Computed values

Crystal & System & Theory & Remark & Core-level Hf 4f7/2 binding energy (from the vacuum level of the adsorbate-free surface, calibrated to one measured line) [eV] \\
\hline
bare monoclinic HfO2(-111) & surface Hf atom (bonded to 6 O, and to N of the adsorbate; 0.8 Å below the adsorbate-free surface's top heavy atom; one of 2 alike) beside intact adsorbed ZrCp(NMe2)3, coverage 0.76 per nm² & r2SCAN ΔSCF on r2SCAN+rVV10 geometries & its lab check passed, but had no case like this; its calibration, in a metal, may not carry over; less sure for a transition metal in a compound & 21.34 \\